First-principles data

| Compound | Theory | ΔE_ZPE,ads [eV] | net Bader charge of the adsorbate [e] | Change in work function due to adsorption of one adsorbate per 1.11 nm² [eV] | Highest-frequency harmonic mode of the adsorbate [cm-1] |
|---|---|---|---|---|---|
| c-CH2CH2CH2CH2CHCH/Mo(321) | rev-vdW-DF2 | -0.08 | -0.65 | -0.67 | 2985 |